Calculations on HfTiSi4C6 [Cm] with DFT-r2SCAN yield an average Ti-site bond length (4 nearest neighbors) of 2.054 Å.